First-principles data

PBEsol gives P diffusion along the coincidence interface of Ir(111) with Si-terminated 3C-SiC(111) (matched at 4:3 surface cells, rotated by 30°, SiC strained by 1.9% and 1.9%) (remark: the same calculation in r2SCAN missed its lab check; an idealized interface) an energy difference between substitutional P and the most stable state of P there of 0.00 eV, a relative energy of the substitutional P–vacancy pair on Ir sites, referenced to the most stable P state there of 1.14 eV and an interstitial or interstitialcy P defect energy, with the most stable P state there as zero of 1.91 eV.
RPBE gives lattice diffusion of P in Cu (remark: the same calculation in r2SCAN missed its lab check) an energy difference between substitutional P and the most stable state of P there of 0.00 eV, a relative energy of the substitutional P–vacancy pair on Cu sites, referenced to the most stable P state there of 0.78 eV and an interstitial or interstitialcy P defect energy, with the most stable P state there as zero of 1.87 eV.
r2SCAN gives P diffusion along the coincidence interface of Ir(111) with O-terminated α-quartz SiO2(0001) (surface cell ratio 13:4, misorientation 13.9°, ε1 = -0.4% and ε2 = -0.4% in SiO2) (remark: this method missed its lab check; an idealized interface) an energy difference between substitutional P and the most stable state of P there of 1.45 eV.
RPBE gives P diffusion along the Rh(111)/Ti-terminated TiN(111) coincidence interface (surface cell ratio 16:13, misorientation 13.9°, ε1 = -0.4% and ε2 = -0.4% in TiN) (remark: the same calculation in r2SCAN missed its lab check; an idealized interface) an energy difference between substitutional P and the most stable state of P there of 0.00 eV and an interstitial or interstitialcy P defect energy, with the most stable P state there as zero of 0.87 eV.